Simulation summary

[PET-MAD-S 1.6 (machine-learned potential)] Ba₂N₂F (#15) (remark: without LO-TO splitting): highest zone-center phonon frequency = 1316 cm-1
[DFT-r2SCAN] Heusler FeCo₂Ga, substitutional Mn impurity at the Fe site, 1 in 8 (remark: doubtful): net spin moment of the cell = 41.44 μB
[vdW-DF-cx] Y₂PdSe (#166), substitutional Cl impurity at the Se site, 1 in 7: density of states within about 0.4 eV of the Fermi level = 0.633 states/eV per atom
[DFT-HSE06] MgHfAs₂(101̄0) slab (#166), 4.4 Å film (remark: doubtful: it includes the strain energy of another functional's geometry): surface energy = 0.97 J/m2